Q: What does r2SCAN meta-GGA give for NbCo4Zn (space group F-43m)?
A: The wavelength of the dip in R(λ) is 500 nm and the reflectivity at the bottom of the spectral dip is 51 %.

Task: estimate the r2SCAN meta-GGA result for Cr9Ru4 (space group R-3m).
Answer: nearest-neighbour Cr–Cr distance 2.19 Å and closest Cr–Ru contact distance 2.66 Å

Task: estimate the r2SCAN+U result for Rb2Cu2Mo3O12 (space group C2/c).
Answer: E_hull 13 meV atom⁻¹ and crystal density 3.91 g/cm³

Q: What does r2SCAN meta-GGA give for AcScGa2O6 (space group R-3)?
A: The effective hole mass parallel to the ab plane is 3.7 mₑ and the mh* along c is 1.6 mₑ.

Task: estimate the r2SCAN meta-GGA result for LaRhGeSi2 (space group I4mm).
Answer: imaginary part of the dielectric constant due to interband transitions at 3 eV 17 and imaginary part of the dielectric constant due to interband transitions at 5 eV 9.7

Q: What does r2SCAN+rVV10 give for La2InSb (space group Cmcm)?
A: The shear modulus μ is 27.2 GPa, the Young's modulus (Y) is 69.4 GPa, the lateral contraction ratio ν is 0.28, the crystal density is 6.24 g/cm³, the bulk modulus is 52.0 GPa and the universal anisotropic index is 1.1.

Task: estimate the r2SCAN meta-GGA result for TaNiPt (space group Ama2).
Answer: ΔHf -0.59 eV atom⁻¹

Task: estimate the r2SCAN shifted to the HSE06 gap result for ZrMoO5 (space group C2/c).
Answer: refractive index in the long-wavelength limit 1.98, high-frequency relative permittivity 3.92, refractive index at a wavelength of 589 nm 2.04, static electronic birefringence 0.146, optical birefringence at 589 nm 0.165 and V-number 23

Task: estimate the r2SCAN+rVV10 result for Ba8AgAs5 (space group I-4).
Answer: effective hole mass parallel to the ab plane 3.1 mₑ and mh* along c 1.8 mₑ

Task: estimate the r2SCAN+rVV10 result for BaLa5P6 (space group C2/m).
Answer: real relative permittivity (n² − k²) at 633 nm 5.6 and optical dielectric constant (imaginary part, 633 nm) 6.0

Q: What does r2SCAN+rVV10 give for Fr3AuPo (space group P63/m)?
A: The volume-normalised absorption cross-section of a small spherical particle in water over 400–700 nm is 7.1 μm²/μm³ and the volume-normalised absorption cross-section of a small spherical particle in water over 700–1350 nm is 13 μm²/μm³.

Task: estimate the r2SCAN+U result for Sr2MnGe2O7 (space group P-421m).
Answer: modulus of the manganese nuclear quadrupole coupling e²Qq/h 14.4 MHz, highest Mn NQR frequency 4.32 MHz, EFG Vzz (Ge) 9.41 ×10²¹ V/m², asymmetry parameter η of the Ge EFG tensor 0.85, modulus of the germanium nuclear quadrupole coupling e²Qq/h 44.6 MHz and highest Ge NQR frequency 6.97 MHz

Q: What does r2SCAN meta-GGA give for Y5Al4 (space group C2/m)?
A: The plasma energy is 2.12 eV, the root-mean-square Fermi velocity is 3.00 ×10⁵ m/s, the product of electrical resistivity ρ and carrier mean free path λ is 35.4 ×10⁻¹⁶ Ω m², the minimum unscreened plasma frequency is 1.91 eV, the plasma frequency along the direction where it is highest is 2.46 eV and the ρ × λ (best axis) is 27.9 ×10⁻¹⁶ Ω m².

Task: estimate the r2SCAN shifted to the HSE06 gap result for NiFeSe4 (space group P21/c).
Answer: index of refraction at 44° to the a-axis for a wavelength of 589 nm 4.76, index of refraction for b-polarized light (589 nm) 4.95 and refractive index at 589 nm at 44° to the c axis 5.00

Q: What does r2SCAN meta-GGA give for Ta4CuGaC2 (space group P-6m2)?
A: The width of the photon-energy range with hyperbolic dispersion is 0.00 eV and the interband ε2 averaged over 800–2500 nm is 43.

Q: What does r2SCAN meta-GGA give for LaMgPt2Ge2 (space group P-3m1)?
A: The K0 is 116 GPa.

Q: What does r2SCAN + spin-orbit coupling give for C8H8F6N2O4S2 (space group Cc)?
A: The VB spin splitting is 0.00 meV and the conduction band spin-splitting energy is 0.00 meV.

Q: What does r2SCAN+rVV10 give for BaAsF (space group C2/m)?
A: The Bader volume averaged over Ba sites is 26.7 Å3, the Bader volume averaged over As sites is 28.3 Å3 and the Bader volume averaged over F sites is 17.1 Å3.

Q: What does r2SCAN meta-GGA give for BaCaAuZn (space group Amm2)?
A: The total DOS at the Fermi energy calculated with SOC is 0.64 per eV per atom.

Task: estimate the r2SCAN meta-GGA result for FeIr3 (space group P63/mmc).
Answer: logarithmic volume derivative of the magnetic moment 0.86 and bulk modulus 306 GPa

Task: estimate the HSE06 hybrid DFT result for Ba2Mg2As3 (space group C2/m).
Answer: calculated smallest direct gap 0.95 eV and bandgap calculated with spin–orbit coupling (SOC) 0.89 eV

Q: What does r2SCAN+U+rVV10 give for MnIF (space group P21/c)?
A: The ΔHf is -1.84 eV atom⁻¹.

Task: estimate the r2SCAN meta-GGA result for CsSbBrF3 (space group P-1).
Answer: rate of change of the band gap with pressure -9.6 meV/GPa, calculated band-gap deformation potential dE_g/d ln V 0.14 eV, calculated logarithmic volume derivative of the minimum direct bandgap -0.15 eV and bulk modulus 14.9 GPa

Task: estimate the r2SCAN meta-GGA result for ScIr3Si7 (space group R-3c).
Answer: density of states at the Fermi level 0.037 per eV per atom